## hydroxylated α-Al2O3(0001) (15.3 bridging OH/nm²), C atom (in a molecule with no bond to the surface; bonded to 3 H and C; one of 2 alike) of intact adsorbed Ru(EtCp)2, 0.73 nm⁻² coverage
HSE06 ΔSCF on r²SCAN+rVV10 geometries results
remark: not checked against measurements
core-level C 1s binding-energy shift (relative to C bonded to 3 H and C in gaseous Ru(EtCp)2): -0.97 eV

## hydroxyl-covered wurtzite-type ZnO(0001) bearing 5.6 bridge-bonded OH groups per square nanometer, C atom (in C4H13N2Si; bonded to 3 H and N; one of 4 alike) of the adsorbed product of the step O-H* + SiH(NMe2)3 → O-SiH(NMe2)2* + HNMe2, 0.92 nm⁻² coverage
PBEsol ΔSCF on r²SCAN+rVV10 geometries results
remark: not checked against measurements; the slab has an unscreened polarization field; the product may have lower forms
C 1s core-level shift relative to C bonded to 3 H and N in gas-phase SiH(NMe2)3: -1.75 eV

## pristine (-111) facet of m-ZrO2, C atom (bonded to 3 H and C; one of 4 alike) of intact adsorbed Zr(NEtMe)4, 0.75 nm⁻² coverage
PBEsol ΔSCF on r²SCAN+rVV10 geometries results
remark: not checked against measurements
C 1s chemical shift with respect to C bonded to 3 H and C in TEMAZ vapor: -0.34 eV

## α-cristobalite SiO2(101) surface with 4.9 single silanol groups per nm², C atom (in C10H10O3Y; bonded to H, 2 C and Y; C-C 1.40 Å, C-Y 2.64 Å) of the adsorbed product of the step O-Y(C5H5)2* + O3 → O-Y(C5H5)(C5H5O3)* (earlier: YCp3 binds at O-H and loses Cp as CpH), 0.61 nm⁻² coverage
HSE06 ΔSCF on r²SCAN+rVV10 geometries results
remark: not checked against measurements; the product may have lower forms
core-level C 1s binding-energy shift (relative to C bonded to H, 2 C and Y in gaseous YCp3): 0.80 eV